Computed values

Q: What does r2SCAN on HSE06 geometries give for H$_{\mathrm{i}}$ in rutile TiO$_{2}$ [P4$_{2}$/mnm, no. 136] (charge 0, spin 1/2, about C1 symmetry, nucleus: Ti with 6 O at 1.90 to 2.01 Å, 3.56 Å from the atom with the most spin) (remark: hardly checked against measurements for such a metal; much of the isotropic part may be the PAW potential's error; the orbital term is left out, and may be large; in a test radical the isotropic part was over 25% off the all-electron value)?
A: The isotropic ⁴⁷Ti hyperfine coupling a is -2.78 MHz.